Simulation summary

optB88-vdW//rev-vdW-DF2 run on I loss from SiIN(CH3)2* to give SiN(CH3)2* and I* on the Si-terminated (210) facet of HfSi (axis convention b < c < a) (remark: not checked against measurements) finished: energy of reaction with all species adsorbed separately = -0.23 eV
rev-vdW-DF2 run on Ti(N(CH3)2)2(NH)Cl2 adsorbed on N/Ti-terminated TiN(100) finished: longest titanium-chlorine bond length in the adsorbate = 2.58 angstrom
r2SCAN+rVV10 run on polar orthorhombic (Pca21) Hf0.5Zr0.5O2 with Y on 6.25% of the cation sites, Ce on 3.12% of the cation sites and compensating vacancies on 1.56% of the O sites, stress-free, one quasi-random Zr15Hf14Y2CeO63 cell (remark: not checked against measurements) finished: computed bandgap (counting any defect levels) = 2.03 eV
ωB97M-V//ωB97X-D3(BJ) run on gas-phase reaction Al(CH3)3 + Si(OH)(NH2)3 → Al(OSi(NH2)3)(CH3)2 + CH4, second reactant: a molecular model of a silanol on nitride; surface modeled: silicon nitride (remark: not checked against measurements) finished: enthalpy of activation at 298 K (singlet pathway, from separated reactants) = -32.2 kJ/mol
HSE06 + one-dimensional multiphonon theory run on monoclinic HfO2 (space group P21/c), Fe on Hf's site, net spin 5 μB at charge -1 and 4 μB at charge -2 (remark: from an extrapolated curve; depends on where the coupling is taken; such values missed their lab check badly, and real capture can be far faster) finished: direct multiphonon-emission cross section for conduction-band electron capture at 300 K, q = -1 = 7.9e-24 cm², direct multiphonon-emission cross section for conduction-band electron capture at 450 K, q = -1 = 4.8e-23 cm², C_n (300 K, direct multiphonon capture, defect charge q = -1 before capture) = 7.4e-17 cm³/s, E_σ for electron capture near 300 K, initial charge state q = -1 = 0.11 eV
DFT (r2SCAN) run on SiC (space group P63mc, no. 186), 4H, (11-20)[0001] shear, all other stress components relaxed finished: initial shear modulus = 173 GPa
r2SCAN+rVV10//rev-vdW-DF2 run on adsorbed Al(C2H5)3 on Al-terminated Al3Ti(110) carrying 6.4 pre-adsorbed I per nm², simulation cell of 1.4 nm² in the surface plane (remark: the same calculation in rev-vdW-DF2 missed its lab check on clean surfaces) finished: energy of adsorption (negative = exothermic) = -0.81 eV
r2SCAN+rVV10 run on 12.5 cat.% Y + 6.25 cat.% Ge co-doped tetragonal HfO2 (P42/nmc) with compensating O vacancies on 3.12% of O sites, zero external stress, random alloy modelled by one Hf26Y4Ge2O62 SQS (remark: the tetragonal cell is distorted, and is tetragonal only on average) finished: effective coordination number around O = 3.2, average first-shell bond length of O = 2.113 angstrom
B2GP-PLYP-D3(BJ)//ωB97X-D3(BJ) run on gaseous Ir(O2CH), name: (formato)iridium (remark: not checked against measurements; a ground state's spin is unsure) finished: vertical IP = 8.67 eV, adiabatic ionization potential = 8.09 eV, vertical electron affinity EA_v = 1.45 eV
HSE06 on r2SCAN geometries run on amorphous oxide with a metal composition of In:Ga:Zn = 1:3:2, O atom (bonded to 1 Ga and 3 Zn; 3.85 Å from the defect) at interstitial H (charge +1; as a hydroxyl; nearest metals Ga at 2.3 Å, Zn at 2.4 Å, Ga at 3.3 Å, Zn at 3.3 Å and Zn at 3.4 Å) (remark: such values missed their lab check; a learned potential made the glass; the sign means little, as η is near 1) finished: nuclear quadrupole coupling constant C_Q of ¹⁷O = -2.11 MHz
r2SCAN+rVV10 on r2SCAN geometries run on Ru interstitial in a-LaAlO3, q = +4, E_F = E_g/2 above the VBM, average of the lowest-energy sites of all cells (remark: not checked against measurements; a learned potential made the glass) finished: formation energy with μ_Ru = E(bulk Ru) = 4.21 eV, incorporation energy relative to an isolated Ru atom = -2.46 eV
r2SCAN-D4//PBE0-D3(BJ) run on gas-phase reaction Ru(tBu-amd)2(CO)2 → Ru(tBu-amd)(CO)2 + tBu-amd, tBu-amd: N,N'-di-tert-butylacetamidinato (remark: not checked against measurements) finished: bond dissociation enthalpy at 298 K = 299.4 kJ/mol
HSE06 on r2SCAN geometries run on InGaZnO4 (amorphous, low density, 5.53 g/cm³), O atom (bonded to 1 Ga and 3 Zn; 3.73 Å from the defect) at an O vacancy (charge 0; the missing O was bonded to 2 In and 1 Ga; nearest metals Ga at 1.2 Å, In at 1.8 Å, In at 2.6 Å, Ga at 3.3 Å and Zn at 3.6 Å) (remark: such values missed their lab check; a learned potential made the glass) finished: nuclear quadrupole coupling constant C_Q of ¹⁷O = 2.65 MHz
LAK on r2SCAN geometries run on SiGe (F-43m) with Bi on 3.12% of the Si sites (7.3×10²⁰ cm⁻³), ordered alloy, periodic array of neutral dopants, at the undoped r2SCAN lattice, no spin-orbit coupling (remark: not checked against measurements; the band is ill-defined at some k-points; the Fermi level is uncertain) finished: Fermi level relative to the conduction band minimum = 0.211 eV
rev-vdW-DF2//r2SCAN+rVV10 run on disordered RuO2 layer on Ru(0001), with 3.8 OH per nm² (a model of ruthenium's native oxide), reaction MoCl5 → MoCl4* + Cl* at a full inhibitor layer of acetic acid (bound by AcOH + OH* → C2H3O2* + H2O; 3.8 per nm²), 1.57 nm² cell (remark: not checked against measurements; its electronic state is in doubt; one patch of a glass that a learned potential made; other bonds change too) finished: ΔE_TS (vs. separated reactants) = -0.97 eV, ΔE‡ shift of the TS level by the inhibitor (inhibited − uninhibited, best site on each) = 0.78 eV, ΔE_rxn (separated reactants → adsorbed products) = -1.56 eV
DFT (r2SCAN) run on amorphous oxide with a metal composition of In:Ga:Zn = 5:1:3, O atom (bonded to 3 In; 2.93 Å from the defect) at interstitial H (charge -1; as a hydroxyl; nearest metals Zn at 2.6 Å, In at 2.6 Å, Zn at 3.0 Å, In at 3.0 Å and In at 3.2 Å) (remark: not checked against measurements; a learned potential made the glass; it may ionize in a larger cell; metals trap two of the electrons, and in HSE06 such forms are almost never as stable as charge +1; includes a lasting rearrangement of the glass; without the cell's charged background, about 0.2 eV higher per unit of positive charge; with the core hole its sign may differ) finished: O 1s binding energy shift without final-state effects, relative to the O average in the defect-free film = -0.92 eV, O 1s binding energy shift in the initial-state approximation, relative to the same atom without the defect = -0.07 eV
transition-state theory on HSE06-D3(BJ)//r2SCAN+rVV10 run on methyl-terminated amorphous SiO2 with residual OH (2.8 Si-CH3 and 1.4 OH per nm²), a model of SiOCH, reaction OH* + imidazole → N2C3H3* + H2O, supercell area 1.45 nm², p_gas = 10 Pa (remark: r2SCAN+rVV10 missed its lab check on sticking probabilities; one patch of a glass that a learned potential made; the slab may have a lower form) finished: Arrhenius activation energy for reaction from the adsorbed state (250 °C) = 2.38 eV, log k (base 10, k in s⁻¹) for the surface reaction from the adsorbed state at 250 °C = -10.0, log10(k_−1/s⁻¹) for the reverse step at 250 °C = -2.1, log10 of the reaction probability per impingement at T = 250 °C = -17.5
DFT (PBEsol) run on monoclinic ZrO2, interstitial H diffusion, path: the lowest for long-range travel within one plane, charge -1 (remark: not checked against measurements) finished: minimum eigenvalue of ΔP_ij = P_ij(saddle) − ⟨P_ij(ground state)⟩, averaged over orientations, P being the elastic dipole tensor (positive for expansion) = -4.1 eV, middle eigenvalue of ΔP = P_saddle − ⟨P_ground state⟩, with ⟨ ⟩ the average over orientations (positive for lattice expansion) = 0.1 eV, ΔP_max, largest principal elastic dipole of the transition state after subtracting the orientation-averaged ground-state dipole (positive for dilatation of the crystal) = 5.9 eV
ωB97X-D3(BJ) run on gaseous Hf(EtCp)(NMe2), name: (dimethylamido)(ethylcyclopentadienyl)hafnium finished: shortest central atom–ligand distance d(Hf–C) = 2.505 angstrom, maximum Hf–C distance (central atom to ligand) = 2.567 angstrom, R_Hf–N = 2.040 angstrom, EtCp-Hf-N angle = 171 degrees
B2GP-PLYP-D3(BJ)//ωB97X-D3(BJ) run on gaseous SiOCl, name: chlorooxosilicon (remark: not checked against measurements) finished: vertical IP = 10.14 eV, vertical electron affinity EA_v = 2.53 eV, electron affinity (adiabatic) = 3.08 eV, vertical detachment energy of the anion = 3.68 eV
RPBE on rescaled r2SCAN geometries run on Ti (space group P63/mmc), N migration by the interstitial mechanism (remark: the same calculation in r2SCAN missed its lab check on diffusivities) finished: activation barrier for 3D migration neglecting zero-point vibrational energy = 2.33 eV, energy barrier to diffusion in 3D with zero-point vibrational energy from r2SCAN = 2.28 eV
transition-state theory on rev-vdW-DF2//r2SCAN+rVV10 run on bare Ru(0001), reaction SiH3(NiPr2) → SiH2(NiPr2)* + H* (SiH3(NiPr2) = (diisopropylamino)silane) at a full inhibitor layer of (dimethylamino)trimethylsilane (bound by SiMe3(NMe2) → SiC5H14N* + ½ H2; 1.9 per nm²), less one molecule per cell,, 1.57 nm² cell, gas at 10 Pa (remark: not checked against measurements; an upper limit; with estimated vibrations) finished: log10 of the reaction probability per impingement at T = 250 °C = 0.0
rev-vdW-DF2 run on PF3 adsorbed on Al/Rh-terminated RhAl(110), simulation cell of 1.01 nm² in the surface plane (remark: a forced packing, past saturation) finished: eΦ at an adsorbate coverage of 6.9 per nm² = 5.19 eV, adsorbate Bader charge, averaged over the adlayer, at 6.9 adsorbates/nm² = -0.07 e, eΦ at an adsorbate coverage of 7.9 per nm² = 5.09 eV, adsorbate Bader charge, averaged over the adlayer, at 7.9 adsorbates/nm² = -0.19 e
RPBE on rescaled r2SCAN geometries run on Cu (space group Fm-3m), F-P pair (F on Cu's site and P on Cu's site), 108-site supercell, 3.22 Å apart, on lattice sites 3.57 Å apart, sharing 4 host neighbours (remark: the same calculation in r2SCAN missed its lab check on indium's pairs in Cu and Ag) finished: E_bind (> 0 attractive, < 0 repulsive) = 0.153 eV
r2SCAN ΔSCF on r2SCAN+rVV10 geometries run on O(2×1)/Mo(110) with threefold-hollow adsorption at θ_O = 0.5, surface Mo atom (bonded to O and 10 Mo, and to N of the adsorbate; 1.0 Å below the adsorbate-free surface's top heavy atom) beside intact adsorbed HNMe2, surface coverage 0.89 nm⁻² (remark: its lab check passed, but had no case like this) finished: Mo 3d5/2 core-level binding energy relative to E_F (calibrated against one experimental peak) = 228.17 eV, Mo 3d5/2 BE shift from the substrate signal = 0.27 eV, ΔBE_initial(Mo 3d5/2) vs. substrate peak = 0.44 eV, core-hole screening contribution to the Mo 3d5/2 BE shift relative to the substrate signal = -0.17 eV
r2SCAN+rVV10 run on alpha-MoTe2, In dopant on a Mo site (In_Mo) finished: Q_Bader(In), q = +1 = 0.78 e, Q_Bader(In), q = -2 = 0.85 e
RPBE on rescaled r2SCAN geometries run on RuSi (space group Pm-3m, no. 221), unsupported Ø 0.48 nm nanowire with [110] axial orientation, made, 6 atoms per unit cell, composition Ru3Si3 finished: smeared DOS at E_F (Fermi level inside the gap) = 0.239 states/(eV atom)
RPBE//rev-vdW-DF2 run on CH3N(CH3)CH2CHN(CH3)CH3 adsorbed on Si-terminated CoSi2(111) (remark: the same calculation in rev-vdW-DF2 missed its lab check) finished: E_form (ref. CH4(g), NH3(g), H2(g)) = 7.73 eV
scalar-relativistic r2SCAN run on an isolated pair of neutral B and Sn atoms, lowest electronic state found, relative to the separate atoms (remark: not checked against measurements) finished: E_int at R = 0.4 Å = 993.3 eV, E_int at R = 0.45 Å = 736.5 eV, E_int at R = 0.5 Å = 556.3 eV, E_int at R = 0.6 Å = 320.3 eV, E_int at R = 0.7 Å = 187.9 eV, E_int at R = 0.8 Å = 114.2 eV
PBE0-D3(BJ)//ωB97X-D3(BJ) run on electron-impact fragmentation of AlHFCl gas into the cation AlFCl⁺ and the atomic anion H⁻ (remark: not checked against measurements) finished: thermochemical threshold at 0 K = 11.13 eV
rev-vdW-DF2 run on Mo(HF)(NH)F2(ads) on β-Mo2N(001) (Mo/N-term.) (remark: some starts fell apart, so it may be short-lived) finished: adsorbate Mo–N bond length = 2.00 angstrom, adsorbate N–H bond length = 1.03 angstrom
RPBE//rev-vdW-DF2 run on cyclo[CCCHCHCH] adsorbed on Al/Sc-terminated Al3Sc(111) (remark: the same calculation in rev-vdW-DF2 missed its lab check) finished: energy of formation from CH4(g) and H2(g) = 6.77 eV